{"formula": "Mg₂BiBr", "sg": "R3̄m, no. 166", "xc": "r²SCAN", "calculated E_gap [eV]": 0.89}
{"formula": "GeAsH", "sg": "P3m1, no. 156", "xc": "HSE06+D3", "calculated E_gap [eV]": 1.94}
{"formula": "MoO₂(SeO₃)", "sg": "P2₁/m, no. 11", "xc": "r2SCAN+rVV10", "calculated E_gap [eV]": 2.01}
{"formula": "RaPtO₂", "sg": "Cmcm, no. 63", "xc": "HSE06", "calculated E_gap [eV]": 3.21}
{"formula": "Zr₄N₃H", "sg": "Pm3̄m, no. 221", "xc": "r²SCAN", "calculated E_gap [eV]": 0.00}
{"formula": "RbSeCN", "sg": "Cm, no. 8", "xc": "HSE06", "calculated E_gap [eV]": 4.78}
{"formula": "SrPoO₃", "sg": "R3c, no. 161", "xc": "HSE06", "calculated E_gap [eV]": 2.97}
{"formula": "SbNF₈", "sg": "Cm, no. 8", "xc": "HSE06", "calculated E_gap [eV]": 4.72}
{"formula": "K₂NbO₃(OH)", "sg": "P1, no. 1", "xc": "DD-r2SCANH with spin-orbit coupling", "calculated E_gap [eV]": 4.59}
{"formula": "potassium tetrafluoroaurate", "sg": "I4/mcm, no. 140", "xc": "DD-r2SCANH with spin-orbit coupling", "calculated E_gap [eV]": 7.79}
{"formula": "CaReH8", "sg": "Imm2", "xc": "r²SCAN", "calculated E_gap [eV]": 0.00}
{"formula": "SnICl", "sg": "P2₁/c, no. 14", "xc": "rev-vdW-DF2", "calculated E_gap [eV]": 2.58}
{"formula": "ZnTiWO₆", "sg": "R3, no. 146", "xc": "DD-r2SCANH with spin-orbit coupling", "calculated E_gap [eV]": 4.50}
{"formula": "LiSi₇S", "sg": "P3̄m1, no. 164", "xc": "GW (G0W0@r2SCAN)", "calculated E_gap [eV]": 1.46}
{"formula": "K2RhInH6", "sg": "R3m", "xc": "HSE06", "calculated E_gap [eV]": 2.33}
{"formula": "Li2Si6O13", "sg": "Ccc2", "xc": "r2SCAN+rVV10", "calculated E_gap [eV]": 6.04}
{"formula": "Pb₂OSe", "sg": "P2₁/m, no. 11", "xc": "HSE06", "calculated E_gap [eV]": 1.82}
{"formula": "Rb3TaO4", "sg": "Pnma", "xc": "HSE06", "calculated E_gap [eV]": 5.24}
{"formula": "TiCoCuSi", "sg": "F-43m", "xc": "r2SCAN+rVV10", "calculated E_gap [eV]": 0.22}
{"formula": "Na₄BeAs₂", "sg": "R3̄m, no. 166", "xc": "HSE06", "calculated E_gap [eV]": 1.27}
{"formula": "Sr₂P₂Se₆", "sg": "P2₁/c, no. 14", "xc": "HSE06", "calculated E_gap [eV]": 3.20}
{"formula": "NbO₂I", "sg": "P4mm, no. 99", "xc": "r2SCAN+rVV10", "calculated E_gap [eV]": 1.37}
{"formula": "Na₂CaOsH₆", "sg": "R3̄, no. 148", "xc": "HSE06", "calculated E_gap [eV]": 3.87}
{"formula": "LaCuTeS", "sg": "P2₁/c, no. 14", "xc": "HSE06", "calculated E_gap [eV]": 1.06}